Calculated properties

Calculations on the gas-phase dissociative electron attachment e⁻ + GaMe2(OEt) → GaMe(OEt) + CH3⁻ with PBE0-D3(BJ)//ωB97X-D3(BJ) (remark: not checked against measurements) yield an E_th (thermochemical, 0 K) of 3.16 eV. With ωB97M-V//ωB97X-D3(BJ), we obtain for the gas-phase dissociative ionization e⁻ + GaCl2(OtBu) → GaCl2 + OtBu⁺ (rearranged) + 2 e⁻ (remark: not checked against measurements) an E_th (thermochemical, 0 K) of 9.54 eV. With r²SCAN-D4//ωB97X-D3(BJ), we obtain for the gas-phase dissociative ionization e⁻ + (SiMeCl2)2 → CH3SiCl2SiCl2CH2⁺ (rearranged) + H + 2 e⁻ (parent molecule: 1,1,2,2-tetrachloro-1,2-dimethyldisilane) (remark: not checked against measurements) an E_th (thermochemical, 0 K) of 10.05 eV. Calculations on the gas-phase ion-pair formation e⁻ + SiMe2(OH) → SiMe2⁺ + OH⁻ + e⁻ with PBE0-D3(BJ)//ωB97X-D3(BJ) (remark: not checked against measurements) yield an E_th (thermochemical, 0 K) of 10.35 eV.